Calculated properties

clean C54-TiSi<sub>2</sub>(001), (ethylcyclopentadienyl)(pyrrolyl)ruthenium adsorbed, lateral cell area: 1.57 nm² / r²SCAN+rVV10 (remark: not checked against measurements; the adsorbed molecule has a nearly broken bond; the slab has a lower form) / E<sub>ads</sub> of the molecule (negative = bound): -4.39 eV
reaction MoH2Cp2* → MoH2(cyclo[CCHCHCHCH])(Cp)* + H* on Si-terminated hexagonal MoSi2(10-11) / harmonic transition-state theory on optB88-vdW//rev-vdW-DF2 (remark: the same calculation in rev-vdW-DF2 missed its lab check on barriers) / log10(k<sub>f</sub>/s⁻¹) at 200 °C: 2.6 / log10(k<sub>f</sub>/s⁻¹) at 300 °C: 4.2 / log10(k<sub>f</sub>/s⁻¹) at 400 °C: 5.4 / log₁₀(k_−1/s⁻¹), reverse step, per site with θ = 1 for each reacting adsorbate, T = 300 °C: -7.3 / log10 of the reactive sticking coefficient at 300 °C: -1.5
bare Co(0001) surface, bis(ethylcyclopentadienyl)ruthenium adsorbed on a full inhibitor layer of butanal (bound by butanal → C4H7O* + ½ H2; 6.1 per nm²), less one molecule per cell,, lateral cell area: 1.47 nm² / transition-state theory on optB88-vdW//r²SCAN+rVV10 (remark: not checked against measurements; the reference layer relaxed to a lower form; with estimated vibrations) / log10(k<sub>des</sub>/s⁻¹) for molecular desorption at 150 °C: 11.1 / log10(k<sub>des</sub>/s⁻¹) for molecular desorption at 250 °C: 12.5
amorphous phase of In-Ga-Zn-O with 4:2:3 cation stoichiometry, O atom (neighbours In at 2.12 Å (which has 5 O), In at 2.16 Å (6 O), In at 2.25 Å (6 O), In at 2.37 Å (6 O)), defect-free, melt-quenched sample 1, broadened by 1 eV, energy scale aligned to the experimental peak of ZnO / LAK with a full core hole on r²SCAN geometries (remark: not checked against measurements; a learned potential made the glass) / O K-edge σ<sub>abs</sub> at peak 1 of 2: 1.10 Mb / oxygen K-edge photoabsorption cross section at peak 2 of 2: 0.70 Mb
tetragonal (P42/nmc) HfO2 with Si on 6.25% of the cation sites, clamped to the polar phase's (001) plane at +2% biaxial strain, in its own lowest orientation, one quasi-random Hf30Si2O64 cell / HSE06 on r²SCAN+rVV10 geometries (remark: not checked against measurements; the tetragonal cell is distorted, and is tetragonal only on average) / theoretical E<sub>g</sub> (counting any defect levels): 6.2 eV
substitutional Ta on the Al site at the Σ3 (111)[1-10] symmetric tilt grain boundary of CsCl-type RhAl, 1 solute atom per 0.61 nm² / PBEsol (remark: not checked against measurements; the fracture surfaces are metastable) / Rice-Wang ΔW<sub>sep</sub> per solute, most favorable free-surface site on either side of the fracture (< 0 embrittling): -0.92 eV
conversion of Al(CH<sub>3</sub>CH(CH<sub>2</sub>)CH<sub>3</sub>)F(ad) to AlF(ad) + CH<sub>3</sub>CH(CH<sub>2</sub>)CH<sub>3</sub>(ad) on the mixed Al/Co termination of CoAl(110) / harmonic transition-state theory on optB88-vdW//rev-vdW-DF2 (remark: the same calculation in rev-vdW-DF2 missed its lab check on barriers) / log10(k<sub>f</sub>/s⁻¹) at 200 °C: 8.2 / log10(k<sub>f</sub>/s⁻¹) at 300 °C: 8.9 / log10(k<sub>f</sub>/s⁻¹) at 400 °C: 9.3 / log₁₀(k_−1/s⁻¹), reverse step, per site with θ = 1 for each reacting adsorbate, T = 300 °C: 7.6
a-In-Zn-O (cation ratio In:Zn = 1:1), O atom (bonded to 2 In and 2 Zn; 2.63 Å from the defect) at an O vacancy holding two H (charge 0; as two H on metals; the missing O was bonded to 4 In; nearest metals In at 2.1 Å, In at 2.2 Å, In at 2.2 Å, In at 2.3 Å and Zn at 3.5 Å) / r2SCAN (remark: not checked against measurements; a learned potential made the glass; with the core hole its sign may differ) / initial-state O 1s core-level binding energy shift relative to the O average in the defect-free film: 0.24 eV / defect-induced initial-state shift in the O 1s binding energy of the same atom: 0.12 eV
gaseous Co(CO)(NO)(N2), name: carbonyl(dinitrogen)(nitrosyl)cobalt / r²SCAN-D4//ωB97X-D3(BJ) (remark: not checked against measurements; the double hybrid and the other functionals disagree) / adiabatic electron affinity: 1.88 eV / vertical electron detachment energy of the anion: 1.96 eV
pristine Ir(111), C atom (bonded to H and 2 C, and to Ir of the surface) of intact adsorbed acetylacetone (enol), adsorbate coverage of 0.98 per nm² / RPBE ΔSCF on r²SCAN+rVV10 geometries (remark: not checked against measurements) / core-level C 1s binding-energy shift (relative to C bonded to H and 2 C in gaseous Hacac, after adding the adsorbate-free surface's work function): -0.48 eV
TaSi<sub>2</sub> (tantalum disilicide) (P6<sub>2</sub>22), P<sub>i</sub> defect / LAK + defect scattering theory (remark: not checked against measurements) / orientationally averaged specific residual resistivity (dilute limit): 58.4 μΩ cm per at.%
rocksalt MgO with 2 Mg replaced by Be in a supercell of 16 formula units, one quasi-random cell, (001) film clamped to the lattice of NbN, space group P1, pseudocubic axes a ≤ b, single domain at 0 K and fixed strain / LDA (remark: the same calculation in r2SCAN+rVV10 missed its lab check; r2SCAN+rVV10 misses the rise in permittivity seen in real (Be,Mg)O films) / ⟨ε<sub>s</sub>⟩: 14.3 / static dielectric constant perpendicular to the film: 7.68 / static dielectric tensor component ε<sub>aa</sub>: 17.6 / static permittivity in the b direction: 17.5 / static dielectric constant along c: 7.69
the Σ41 (443)[1-10] symmetric tilt grain boundary in fcc Al / r2SCAN (remark: not checked against measurements) / separation energy per unit area with respect to the crystal's relaxed free surfaces: 1.48 J/m^2 / ideal work of cleavage of the bulk crystal on the GB planes: 1.98 J/m^2
β-trisilicon tetranitride, Ge<sub>Si</sub>-C<sub>N</sub> complex, charge 0, spin 1/2, on the N site with 3 Si at a mean 1.73 Å, about Cs symmetry, nucleus: Si with 4 N at 1.72 to 1.75 Å, 3.45 Å from the atom with the most spin, mean of 2 alike / HSE06 (remark: the isotropic part lacks core polarization) / ²⁹Si isotropic hf coupling (A<sub>xx</sub> + A<sub>yy</sub> + A<sub>zz</sub>)/3: 2.48 MHz / anisotropic ²⁹Si hyperfine constant b (A∥ = a + 2b): -0.47 MHz
gaseous CdI2, name: cadmium diiodide / B2GP-PLYP-D3(BJ)//ωB97X-D3(BJ) (remark: not checked against measurements) / adiabatic ionisation energy: 9.41 eV / adiabatic electron affinity: 1.62 eV
amorphous phase of In-Ga-Zn-O with 5:1:3 cation stoichiometry, O atom (of a hydroxyl; neighbours Zn at 1.96 Å (which has 4 O), In at 2.20 Å (6 O), In at 2.63 Å (6 O); H at 0.997 Å; 1.0 Å from the defect) at interstitial H (charge +1; as a hydroxyl; nearest metals Zn at 2.4 Å, In at 2.5 Å, In at 2.8 Å, In at 3.0 Å and In at 3.1 Å) / r²SCAN ΔSCF (remark: a learned potential made the glass; without the cell's charged background, about 0.2 eV higher per unit of positive charge) / O 1s core-level binding energy shift relative to the O average in the defect-free film: 0.95 eV